Simulation summary

Ce1 Mn3 O12 Ra4 [R-3m, No. 166] by r2SCAN+U shifted to the HSE06 gap → E$_{onset}$ (direct absorption, α = 1/μm) 3.84 eV, theoretical absorption onset relative to the band gap 0.14 eV, E$_{onset}$ (direct absorption, α = 10/μm) 3.99 eV, absorption coefficient at 589 nm from direct transitions 0.00 per μm, ideal solar cell efficiency for a 0.5 μm thick absorber with direct absorption only 0.2 %
Br2 Fr1 K1 [R-3m, No. 166] by r2SCAN+rVV10 shifted to the HSE06 gap → E$_{onset}$ (direct absorption, α = 1/μm) 5.21 eV, theoretical absorption onset relative to the band gap 0.05 eV, E$_{onset}$ (direct absorption, α = 10/μm) 6.10 eV, absorption coefficient at 589 nm from direct transitions 0.00 per μm, ideal solar cell efficiency for a 0.5 μm thick absorber with direct absorption only 0.0 %
C$_{22}$H$_{16}$CuN$_{10}$O$_6$ [P-1, No. 2] by r2SCAN+rVV10 shifted to the HSE06 gap → E$_{onset}$ (direct absorption, α = 1/μm) 4.05 eV, theoretical absorption onset relative to the band gap 0.98 eV, E$_{onset}$ (direct absorption, α = 10/μm) 4.19 eV, absorption coefficient at 589 nm from direct transitions 0.00 per μm, ideal solar cell efficiency for a 0.5 μm thick absorber with direct absorption only 0.3 %
C13H13AgN4O3S [P-1, triclinic] by r2SCAN+rVV10 shifted to the HSE06 gap → E$_{onset}$ (direct absorption, α = 1/μm) 3.00 eV, theoretical absorption onset relative to the band gap 0.05 eV, E$_{onset}$ (direct absorption, α = 10/μm) 3.70 eV, absorption coefficient at 589 nm from direct transitions 0.00 per μm, ideal solar cell efficiency for a 0.5 μm thick absorber with direct absorption only 2.5 %